Calculated properties

Calculations on hexagonal YSi2(10-10) on tetragonal CaHI(001) with r2SCAN+rVV10 yield a smallest cross-interface atomic separation of 3.79 Å and an interfacial dipole shift of 0.36 eV.

With HSE06 + spin-orbit coupling, we obtain for the interface of Ge with Si1−xGex (x = 0.6875) grown on Ge(001) a ΔE_c (Si0.3125Ge0.6875 relative to Ge) of -0.151 eV, a ΔE_v (Ge relative to Si0.3125Ge0.6875) of 0.189 eV, a calculated energy gap of Ge of 0.716 eV and a calculated energy gap of Si0.3125Ge0.6875 of 0.753 eV.

Calculations on Tl(0001) on cuprite-type Cu2O(111) with r2SCAN+rVV10 yield an interfacial distance of 1.95 Å.

Calculations on Bi2Se3 monolayer supported on Mo(110) with r2SCAN+rVV10 with HSE06 band edges (remark: the sheet didn't stay whole; this method failed a lab check: a barrier's change between two contacts, against spectra) yield a Φ_Bp of 1.378 eV.

Calculations on the interface of CaZrxTi1−xO3 (x = 0.75) with LaAlxIn1−xO3 (x = 0.75) grown on LaAl0.75In0.25O3(001) with a dielectric-dependent hybrid + spin-orbit coupling yield a ΔE_v (CaZr0.75Ti0.25O3 relative to LaAl0.75In0.25O3) of -0.043 eV, a calculated energy gap of CaZr0.75Ti0.25O3 of 5.071 eV and a calculated energy gap of LaAl0.75In0.25O3 of 6.290 eV.

Calculations on P63/mmc WSe2(0001) on R-3m AgInO2(11-20) with r2SCAN+rVV10 yield an ideal work of separation of 0.49 J/m², a smallest cross-interface atomic separation of 2.91 Å and an interfacial dipole shift of -0.33 eV.

Calculations on body-centered cubic Nb(110) on cubic Co2MnSi(110) with r2SCAN+rVV10 yield an ideal work of separation of 4.60 J/m², a smallest cross-interface atomic separation of 2.54 Å and a work function of Nb minus that of Co2MnSi of 0.00 eV.

With DFT-r2SCAN, we obtain for a TiC contact to AlP(001) an interfacial energy of 0.43 J/m².

Calculations on monolayer GaSe on As(01-12) with r2SCAN+rVV10 with HSE06 band edges (remark: this method failed a lab check: a barrier's change between two contacts, against spectra) yield a Φ_Bn of 1.064 eV and a Φ_Bp of 1.924 eV.

Calculations on a VH2 contact to c-BN(001) with r2SCAN with HSE06 band edges (remark: this method failed its lab check) yield a Φ_Bn of 2.28 eV and a Φ_Bp of 3.50 eV.

With dielectric-dependent PBE0, we obtain for 4H-SiC with a Hf0.8Nb0.2O1.8N0.2 overlayer (remark: a learned potential made the glass) a calculated dielectric film band gap (E_g) of 4.902 eV.

With r2SCAN+rVV10, we obtain for monoclinic TaAs2(20-1) on tetragonal TiAl3(001) an ideal work of separation of 2.98 J/m², a smallest cross-interface atomic separation of 2.38 Å and a work function of TaAs2 minus that of TiAl3 of 0.80 eV.